CH₃CH* → CH₃* + CH* on Ni-terminated δ-Ni₂Si(100) (b < a < c) by harmonic transition-state theory on r2SCAN+rVV10//rev-vdW-DF2 (remark: the same calculation in rev-vdW-DF2 missed its lab check on barriers) → base-10 logarithm of the forward reaction rate constant in s⁻¹ at 200 °C 1.4, base-10 logarithm of the forward reaction rate constant in s⁻¹ at 300 °C 3.5, base-10 logarithm of the forward reaction rate constant in s⁻¹ at 400 °C 5.0, base-10 logarithm of the per-site reverse rate constant in s⁻¹ at 300 °C and unit coverages 4.5
step from cyclo[CH₂CHCHCHCH₂CHCHCH]* and O* (initial state) to cyclo[CCHCH₂CHCHCHCH₂CH]* and OH* (final state) on the Rh(111) facet by harmonic transition-state theory on rev-vdW-DF2 (remark: this method missed its lab check on barriers) → log10 of the forward rate coefficient in s⁻¹ per surface site at 200 °C, for unit coverages of the reactants -1.9, log10 of the forward rate coefficient in s⁻¹ per surface site at 300 °C, for unit coverages of the reactants 0.8, log10 of the forward rate coefficient in s⁻¹ per surface site at 400 °C, for unit coverages of the reactants 2.6, base-10 logarithm of the per-site reverse rate constant in s⁻¹ at 300 °C and unit coverages 3.1
the reaction SiClI3* → SiI3* + Cl* on Si-terminated MnP-type RhSi(011) (axes b < a < c) by harmonic transition-state theory on rev-vdW-DF2 (remark: this method missed its lab check on barriers; the path may rise further; only an estimate, as no saddle converged; a reactant or product has no intact minimum) → base-10 logarithm of the forward reaction rate constant in s⁻¹ at 200 °C 11.7, base-10 logarithm of the forward reaction rate constant in s⁻¹ at 300 °C 11.8, base-10 logarithm of the forward reaction rate constant in s⁻¹ at 400 °C 11.9, log₁₀ of the surface reaction probability per collision from the gas phase at 300 °C 0.0
dissociation of adsorbed SiH₂F₂ into adsorbed SiH₂F and F on Mo(321) by harmonic transition-state theory on rev-vdW-DF2 (remark: this method missed its lab check on barriers; it probably has a faster way to split; further bonds break past the saddle) → base-10 logarithm of the forward reaction rate constant in s⁻¹ at 200 °C 8.8, base-10 logarithm of the forward reaction rate constant in s⁻¹ at 300 °C 9.4, base-10 logarithm of the forward reaction rate constant in s⁻¹ at 400 °C 9.9, base-10 logarithm of the per-site reverse rate constant in s⁻¹ at 300 °C and unit coverages -0.1, log₁₀ of the surface reaction probability per collision from the gas phase at 300 °C 0.0
the reaction Cu(hfac)2* → Cu(CF3C(O)CC(CF3)O)(hfac)* + H* on Al-terminated θ-CuAl2(001) precovered with 3.8 C2H5 per nm², 1.83 nm² cell, hfac: hexafluoroacetylacetonate by harmonic transition-state theory on rev-vdW-DF2 (remark: this method missed its lab check on clean surfaces' barriers; the surface itself rearranges; the barrier may be too high, as the path starts above the reactants' lowest state; the layer rearranges into a higher form than its reference, and a lower one may exist; may be too fast, as any rise to the separated fragments isn't counted) → base-10 logarithm of the forward reaction rate constant in s⁻¹ at 200 °C -9.3, base-10 logarithm of the forward reaction rate constant in s⁻¹ at 300 °C -5.4, base-10 logarithm of the forward reaction rate constant in s⁻¹ at 400 °C -2.6
dissociation of adsorbed Al(CH₃)F into adsorbed Al(CH₃) and F on Ru(0001) by harmonic transition-state theory on rev-vdW-DF2 (remark: this method missed its lab check on barriers) → base-10 logarithm of the forward reaction rate constant in s⁻¹ at 200 °C 2.1, base-10 logarithm of the forward reaction rate constant in s⁻¹ at 300 °C 4.1, base-10 logarithm of the forward reaction rate constant in s⁻¹ at 400 °C 5.5, base-10 logarithm of the per-site reverse rate constant in s⁻¹ at 300 °C and unit coverages 11.6
bond scission in CHCCCHC* giving CHCC* and CHC* on C49-TiSi₂(021) terminated by Si atoms (lattice constants a < c < b) by harmonic transition-state theory on r2SCAN+rVV10//rev-vdW-DF2 (remark: the same calculation in rev-vdW-DF2 missed its lab check on barriers; the surface itself rearranges) → base-10 logarithm of the forward reaction rate constant in s⁻¹ at 200 °C 1.5, base-10 logarithm of the forward reaction rate constant in s⁻¹ at 300 °C 3.7, base-10 logarithm of the forward reaction rate constant in s⁻¹ at 400 °C 5.2
the reaction Ir(CH2CHCH2)(CO)* → Ir(CO)* + CH2CHCH2* on Al/Ir-terminated IrAl(110) by harmonic transition-state theory on r2SCAN+rVV10//rev-vdW-DF2 (remark: the same calculation in rev-vdW-DF2 missed its lab check on barriers) → base-10 logarithm of the forward reaction rate constant in s⁻¹ at 200 °C -0.6, base-10 logarithm of the forward reaction rate constant in s⁻¹ at 300 °C 1.7, base-10 logarithm of the forward reaction rate constant in s⁻¹ at 400 °C 3.3, base-10 logarithm of the per-site reverse rate constant in s⁻¹ at 300 °C and unit coverages 5.6